Calculated properties

Ta2NbN3 (space group P-62m) was studied in PBE, where its D(E) averaged from about 0.4 eV below to about 0.4 eV above EF equals 0.108 states/eV per atom. Within PBE+D3(BJ), TiMoS3Se (space group P3m1) (remark: doubtful: the average over energy may be far from the value at the Fermi level itself, and can even change the other way) is found to have a D(E) averaged from about 0.4 eV below to about 0.4 eV above EF of 0.267 states/eV per atom. Within r2SCAN, an ultrathin sheet of ordered WTe0.75S1.25 is found to have a D(E) averaged from about 0.4 eV below to about 0.4 eV above EF of 0.198 states/eV per atom. Within PBE, a substitutional S impurity at the N site (S_N) (site 2 of 2) in delta-molybdenum mononitride (space group P6_3mc) (1-in-16 replacement) is found to have a D(E) averaged from about 0.4 eV below to about 0.4 eV above EF of 0.421 states/eV per atom. Within LDA, a neutral N interstitial in rock-salt LaSe (space group Fm-3m) (32-atom cell) is found to have a D(E) averaged from about 0.4 eV below to about 0.4 eV above EF of 0.498 states/eV per atom. Within PBEsol, a neutral Ga interstitial in InGaTe2 (space group R-3m) (28-atom cell) is found to have a D(E) averaged from about 0.4 eV below to about 0.4 eV above EF of 0.410 states/eV per atom. ordered Hf0.5Ti0.5GeSi (space group F222) was studied in PBE, where its D(E) averaged from about 0.4 eV below to about 0.4 eV above EF equals 0.350 states/eV per atom, its G_VRH equals 90.78 GPa and its Hill-averaged Young's modulus equals 218.5 GPa. Al2SbBi (space group P4mm) was studied in optB88-vdW, where its D(E) averaged from about 0.4 eV below to about 0.4 eV above EF equals 0.206 states/eV per atom. A substitutional In impurity at the Zn site (In_Zn) (8-fold site) in V4Zn5 (space group I4/mmm) (20% In doping) was studied in PBEsol (remark: doubtful: the average over energy may be far from the value at the Fermi level itself, and can even change the other way), where its D(E) averaged from about 0.4 eV below to about 0.4 eV above EF equals 0.605 states/eV per atom. Neutral H in an interstitial position (H_i) in ThCr2Si2 (space group I4/mmm) (25 atoms/cell) was studied in optB86b-vdW, where its D(E) averaged from about 0.4 eV below to about 0.4 eV above EF equals 0.850 states/eV per atom, its total magnetization of the cell equals 0.001 μ_B and its maximum local spin moment equals 2.132 μ_B. Within PBE, TiS (space group P-6m2) is found to have a D(E) averaged from about 0.4 eV below to about 0.4 eV above EF of 0.347 states/eV per atom. Within r2SCAN, Hf2CSn MAX phase (space group P63/mmc) (remark: doubtful) is found to have a D(E) averaged from about 0.4 eV below to about 0.4 eV above EF of 0.345 states/eV per atom.